Simulation summary

Formula	Case	Functional	Remark	C_Q (e²qQ/h) of ¹¹⁵In [MHz]
amorphous ternary oxide containing indium and zinc in a mole ratio of 2 to 1	In atom (bonded to 4 O and 2 H; to 5 O without the defect; 1.85 Å from the defect) at an O vacancy holding two H (charge 0; as two H on metals; the missing O was bonded to 3 In and 1 Zn; nearest metals In at 2.0 Å, In at 2.1 Å, In at 2.4 Å, Zn at 2.7 Å and In at 3.3 Å)	HSE06 on r²SCAN geometries	such values missed their lab check, which had only other elements; a learned potential made the glass	109